We ran BEEF-vdW on the (110) surface plane of AgAuPdSn [F-43m] (4.6 Å slab) and found that its work function φ is 4.5 eV.
We ran PBEsol on the (001) surface plane of Ti2Rh [I4/mmm] (9.7 Å slab) and found that its work function φ is 4.2 eV.